Computed values

r2SCAN+rVV10 predicts that the reaction Ru(cymene)(chd·H)* + H2 → RuH(cymene)(chd·H)* + H* (with that H on an atom that held the fragment) on methylated amorphous SiO2 (a model of SiOCH), with 2.8 Si-CH3 and 1.4 OH per nm², carrying the product of O-H* + Ru(cymene)(chd) → O-Ru(cymene)(chd·H)* (1.45 nm² cell) (remark: a product has no bond to the surface, and might desorb; one patch of a glass that a learned potential made; other bonds change too; the slab may have a lower form) has a length of the H-O bond created by the reaction, measured in the product of 0.98 Å and a length of the Ru-H bond created by the reaction, measured in the product of 1.59 Å.